Simulation summary

a shorted capacitor of wurtzite Al0.67Sc0.33N (0001) between Mo(110) electrodes, 8 cation planes thick, ordered alloy with zigzag chains of the rarer cation, bcc Mo strained to fit the film, single domain, with In in place of all the outermost cations at its top interface, polarized toward the top interface, at the interface that the polarization points away from / r2SCAN+rVV10 (remark: not checked against measurements; an interface reacted) / density of atomic contacts across the interface between film-side Sc and electrode-side Mo: 15.7 per nm² / closest Sc(film)···Mo(electrode) contact: 2.74 Å / average length of interfacial contacts between Sc atoms of the film and Mo atoms of the electrode: 3.28 Å